[PBEsol on HSE06 geometries] monoclinic zirconia (P2_1/c), Mo at the Zr position (MoZr), charge -1, spin 3/2, about C1 symmetry, nucleus: O with 3 Zr at 2.13 to 2.26 Å and 1 Mo at 2.22 Å, 2.22 Å from the atom with the most spin: ¹⁷O A_iso = -3.28 MHz, uniaxial hyperfine constant b of the oxygen-17 nucleus (A∥ = a + 2b) = 1.38 MHz, C_Q(¹⁷O) = -1.04 MHz, spin-up minus spin-down electron count in the atom's Voronoi cell = 0.069 electrons
[r2SCAN on HSE06 geometries] beta-gallium oxide, Ti at the Ga position next to Li at the Ga position (TiGa–LiGa), charge +1, spin 1, on the Ga site with 4 O at a mean 1.84 Å and the Ga site with 6 O at a mean 2.00 Å, about C1 symmetry, nucleus: O with 3 Ga at 1.85 to 2.01 Å, 2.48 Å from the atom with the most spin (remark: in a test radical the isotropic part was over 25% off the all-electron value): ¹⁷O A_iso = -21.2 MHz, uniaxial hyperfine constant b of the oxygen-17 nucleus (A∥ = a + 2b) = -14.7 MHz
[r2SCAN on HSE06 geometries] baddeleyite-type hafnium oxide, In at the Hf position next to Al at the Hf position (InHf–AlHf), charge -1, spin 1/2, about C1 symmetry, nucleus: O with 3 Hf at 2.10 to 2.14 Å and 1 O at 2.15 Å, 2.15 Å from the atom with the most spin (remark: this charge is never the stable one; in a test radical the isotropic part was over 25% off the all-electron value): ¹⁷O A_iso = -86.0 MHz, uniaxial hyperfine constant b of the oxygen-17 nucleus (A∥ = a + 2b) = -62.1 MHz
[r2SCAN on HSE06 geometries] sapphire (alumina), Os at the Al position (OsAl), charge 0, spin 1/2, about C3 symmetry, nucleus: O with 4 Al at 1.84 to 1.99 Å, 4.39 Å from the atom with the most spin, mean of 3 alike (remark: in a test radical the isotropic part was over 25% off the all-electron value): ¹⁷O A_iso = -1.83 MHz, uniaxial hyperfine constant b of the oxygen-17 nucleus (A∥ = a + 2b) = -0.41 MHz
[r2SCAN on HSE06 geometries] zinc oxide (ZnO), Zn monovacancy next to Li at the Zn position (VZn–LiZn), charge -1, spin 1, about C1 symmetry, nucleus: O with 3 Zn at 2.00 to 2.02 Å, 3.68 Å from the atom with the most spin (remark: in a test radical the isotropic part was over 25% off the all-electron value): ¹⁷O A_iso = -33.1 MHz, uniaxial hyperfine constant b of the oxygen-17 nucleus (A∥ = a + 2b) = -40.0 MHz
[PBEsol on HSE06 geometries] ordered Hf0.5Zr0.5O2 (Pc), Rh at the Hf position (RhHf), polar orthorhombic phase, Hf and Zr in alternate (001) planes, charge -2, spin 1/2, about C1 symmetry, nucleus: O with 2 Zr at 2.14 to 2.22 Å, 1 Rh at 2.15 Å and 1 Hf at 2.22 Å, 2.15 Å from the atom with the most spin: ¹⁷O A_iso = -8.94 MHz, uniaxial hyperfine constant b of the oxygen-17 nucleus (A∥ = a + 2b) = -1.70 MHz, C_Q(¹⁷O) = -2.17 MHz, spin-up minus spin-down electron count in the atom's Voronoi cell = 0.009 electrons
[PBEsol on HSE06 geometries] tetragonal strontium titanate (I4/mcm), Os at the Ti position (OsTi), charge 0, spin 1, about C1 symmetry, nucleus: O with 1 Os at 1.93 Å, 1 Ti at 2.04 Å and 2 Sr at 2.68 Å, 1.93 Å from the atom with the most spin (remark: some of the distortion may be the host's own): ¹⁷O A_iso = -1.26 MHz, uniaxial hyperfine constant b of the oxygen-17 nucleus (A∥ = a + 2b) = 6.87 MHz, C_Q(¹⁷O) = -2.84 MHz, spin-up minus spin-down electron count in the atom's Voronoi cell = 0.190 electrons
[PBEsol on HSE06 geometries] zircon-type hafnium silicate, B at the Si position next to Al at the Si position (BSi–AlSi), charge -1, spin 1/2, about Cs symmetry, nucleus: O with 1 Al at 1.73 Å and 2 Hf at 2.04 to 2.15 Å, 2.77 Å from the atom with the most spin, mean of 2 alike: ¹⁷O A_iso = -2.02 MHz, uniaxial hyperfine constant b of the oxygen-17 nucleus (A∥ = a + 2b) = -6.33 MHz, spin-up minus spin-down electron count in the atom's Voronoi cell = 0.039 electrons
[r2SCAN on HSE06 geometries] α-quartz SiO2 (P3221), Ga on Si's site next to Ge on Si's site, charge +1, spin 1, about C1 symmetry, nucleus: O with 2 Si at 1.59 to 1.64 Å, 4.09 Å from the atom with the most spin (remark: in a test radical the isotropic part was over 25% off the all-electron value): ¹⁷O A_iso = -8.07 MHz, uniaxial hyperfine constant b of the oxygen-17 nucleus (A∥ = a + 2b) = -9.63 MHz
[HSE] MgO (Fm-3m), Sc on Mg's site next to Ti on Mg's site, charge 0, spin 3/2, about C2v symmetry, nucleus: O with 4 Mg at 2.01 to 2.14 Å, 1 Sc at 2.12 Å and 1 Ti at 2.17 Å, 2.17 Å from the atom with the most spin, mean of 2 alike: ¹⁷O A_iso = 1.86 MHz, uniaxial hyperfine constant b of the oxygen-17 nucleus (A∥ = a + 2b) = 1.73 MHz, C_Q(¹⁷O) = 0.56 MHz, quadrupole asymmetry parameter = 0.19, spin-up minus spin-down electron count in the atom's Voronoi cell = 0.087 electrons, l = 0 projected spin population in the atom's PAW sphere = -0.001 electrons
[PBEsol on HSE06 geometries] rutile SnO2 (P42/mnm), F on O's site next to N on O's site, charge +1, spin 1/2, about C2v symmetry, nucleus: O with 3 Sn at 2.05 to 2.09 Å, 2.9 Å from the atom with the most spin, mean of 4 alike: ¹⁷O A_iso = -0.72 MHz, uniaxial hyperfine constant b of the oxygen-17 nucleus (A∥ = a + 2b) = -4.04 MHz, C_Q(¹⁷O) = 6.36 MHz, spin-up minus spin-down electron count in the atom's Voronoi cell = 0.022 electrons
[PBEsol on HSE06 geometries] hexagonal lanthanum oxide, O monovacancy next to Hf at the La position (VO–HfLa), charge -3, spin 1, on the O site with 4 La at a mean 2.39 Å, about Cs symmetry, nucleus: O with 1 Hf at 2.04 Å and 3 La at 2.43 to 2.61 Å, 2.61 Å from the atom with the most spin (remark: the ground state is unsure): ¹⁷O A_iso = -0.82 MHz, uniaxial hyperfine constant b of the oxygen-17 nucleus (A∥ = a + 2b) = -1.67 MHz, spin-up minus spin-down electron count in the atom's Voronoi cell = 0.079 electrons